Computed values

formula & case & theory & remark & result \\
\hline
amorphous Si$_3$N$_4$ film surface with NH$_2$ and NH site densities of 4.3 and 4.3 nm⁻², respectively & reaction [C5HF6O2]* + Ru(EtCp)2 → EtCp* + [C5HF6O2]Ru(EtCp) (Ru(EtCp)2 = bis(ethylcyclopentadienyl)ruthenium) at a full inhibitor layer of hexafluoroacetylacetone (enol) (bound by Hhfac + NH2* → C5HO2F6* + NH3; 1.7 per nm²), A = 1.16 nm², P = 10 Pa & transition-state theory on rev-vdW-DF2//r2SCAN+rVV10 & not checked against measurements; from a constrained structure, not a true saddle; its edge-sharing tetrahedra may be unusually reactive; one patch of a glass that a learned potential made; the slab has a lower form; with estimated vibrations & log10 of the forward rate constant from the adsorbed state (s⁻¹) at 250 °C -35.5 \\
model SiOCH: methylated a-SiO$_2$, 2.8 Si-CH$_3$ nm⁻², 1.4 OH nm⁻² & reaction [CH2O3S]H* + RuO4 → [CH2O3S]ORuO2(OH)* at a full inhibitor layer of methanesulfonic acid (bound by MeSO3H + OH* → CH3SO3* + H2O; 0.7 per nm²), A = 1.45 nm², P = 10 Pa & transition-state theory on optB88-vdW//r2SCAN+rVV10 & not checked against measurements; an unconfirmed saddle; one patch of a glass that a learned potential made; the slab may have a lower form; with estimated vibrations & log10 of the forward rate constant from the adsorbed state (s⁻¹) at 250 °C -3.4 \\
amorphous Al$_2$O$_3$ surface with an OH density of 7.2 nm⁻² & reaction O-[C3H9Si]* + Ru(EtCp)2 → O-Ru(EtCp)* + [C3H9Si]EtCp (Ru(EtCp)2 = bis(ethylcyclopentadienyl)ruthenium) at a full inhibitor layer of (dimethylamino)trimethylsilane (bound by SiMe3(NMe2) + H* → SiC3H9* + C2H7N; 2.7 per nm²), A = 1.11 nm², P = 10 Pa & transition-state theory on ωB97M-V//r2SCAN+rVV10 & not checked against measurements; a higher saddle may lie on the way; from a constrained structure, not a true saddle; one patch of a glass that a learned potential made; the slab has a lower form; with estimated vibrations & log10 of the forward rate constant from the adsorbed state (s⁻¹) at 250 °C -28.7 \\
wurtzite CoO(0001) with 5.7 bridging OH per nm² (a model of cobalt's native oxide) & reaction MoCl5 → MoCl4* + Cl* at a full inhibitor layer of acetic acid (bound by AcOH + OH* → C2H3O2* + H2O; 5.7 per nm²), 1.40 nm² cell, gas at 10 Pa & transition-state theory on HSE06-D3(BJ)//r2SCAN+rVV10 & not checked against measurements; a higher saddle may lie on the way; from a constrained structure, not a true saddle; its electronic state is in doubt; the adsorbed precursor is ionized, so this holds only at about one per cell; the constraint may raise the top; with estimated vibrations & log10 of the forward rate constant from the adsorbed state (s⁻¹) at 400 °C -9.1 \\
bare TiN(100) slab & reaction Mo(NtBu)2(NMe2)2 → Mo(NtBu)2(NMe2)* + NMe2* (Mo(NtBu)2(NMe2)2 = bis(tert-butylimido)bis(dimethylamido)molybdenum) at a full inhibitor layer of aniline (bound by aniline → C6H6N* + ½ H2; 4.5 per nm²), less one molecule per cell,, A = 1.78 nm², P = 10 Pa & transition-state theory on optB88-vdW//r2SCAN+rVV10 & not checked against measurements; a higher saddle may lie on the way; from a constrained structure, not a true saddle; the inhibitors move aside, over an unknown barrier; with estimated vibrations & log10 of the forward rate constant from the adsorbed state (s⁻¹) at 250 °C -21.3 \\
amorphous HfO2 with 6.7 OH per nm² & reaction HfCl4 → HfCl3* + Cl* at a full inhibitor layer of trimethoxy(propyl)silane (bound by Si(nPr)(OMe)3 + H* → SiC5H13O2* + CH4O; 2.5 per nm²), less one molecule per cell,, 1.19 nm² cell, gas at 10 Pa & transition-state theory on ωB97M-V//r2SCAN+rVV10 & not checked against measurements; from a constrained structure, not a true saddle; one patch of a glass that a learned potential made; with estimated vibrations & log10 of the forward rate constant from the adsorbed state (s⁻¹) at 250 °C 5.6 \\
clean ruthenium (0001) surface & reaction Ta(NMe2)5 → Ta(NMe2)4* + NMe2* (Ta(NMe2)5 = pentakis(dimethylamido)tantalum) at a full inhibitor layer of aniline (bound by aniline → C6H6N* + ½ H2; 1.9 per nm²), less one molecule per cell,, A = 1.57 nm², P = 10 Pa & transition-state theory on rev-vdW-DF2//r2SCAN+rVV10 & not checked against measurements; an unconfirmed saddle; with estimated vibrations & log10 of the forward rate constant from the adsorbed state (s⁻¹) at 250 °C 2.0 \\
clean molybdenum (110) surface & reaction MoO2Cl2 → MoO2Cl* + Cl* at a full inhibitor layer of butanal (bound by butanal → C4H7O* + ½ H2; 5.9 per nm²), A = 1.54 nm², P = 10 Pa & transition-state theory on optB88-vdW//r2SCAN+rVV10 & not checked against measurements; from a constrained structure, not a true saddle; the adsorbed precursor is ionized, so this holds only at about one per cell; the inhibitors move aside, over an unknown barrier; with estimated vibrations & log10 of the forward rate constant from the adsorbed state (s⁻¹) at 400 °C -2.7 \\
clean tungsten (110) surface & reaction [C6H13S]* + Mo(CO)6 → [C6H13S]Mo(CO)5* + CO at a full inhibitor layer of hexanethiol (bound by HexSH → C6H13S* + ½ H2; 6.1 per nm²), less one molecule per cell,, A = 1.48 nm², P = 10 Pa & transition-state theory on rev-vdW-DF2//r2SCAN+rVV10 & not checked against measurements; a lower path may exist; from a constrained structure, not a true saddle; the reference layer relaxed to a lower form; the top may be a constrained point on the way into the layer; with estimated vibrations & log10 of the forward rate constant from the adsorbed state (s⁻¹) at 250 °C -22.2 \\
clean platinum (111) surface & reaction HfCl4 → HfCl3* + Cl* at a full inhibitor layer of acetic acid (bound by AcOH → C2H3O2* + ½ H2; 7.2 per nm²), A = 1.67 nm², P = 10 Pa & transition-state theory on optB88-vdW//r2SCAN+rVV10 & not checked against measurements; a higher saddle may lie on the way; from a constrained structure, not a true saddle; includes a rearrangement of the surface; the inhibitors move aside, over an unknown barrier; the top may be a constrained point on the way into the layer; with estimated vibrations & log10 of the forward rate constant from the adsorbed state (s⁻¹) at 250 °C 6.8 \\
amorphous InGaZnO$_4$ surface with an OH density of 6.9 nm⁻² & reaction O-[C3H9Si]* + HfCl4 → O-HfCl3* + [C3H9Si]Cl at a full inhibitor layer of (dimethylamino)trimethylsilane (bound by SiMe3(NMe2) + H* → SiC3H9* + C2H7N; 3.4 per nm²), less one molecule per cell,, A = 1.16 nm², P = 10 Pa & transition-state theory on ωB97M-V//r2SCAN+rVV10 & not checked against measurements; one patch of a glass that a learned potential made; the slab has a lower form; with estimated vibrations & log10 of the forward rate constant from the adsorbed state (s⁻¹) at 250 °C 2.5 \\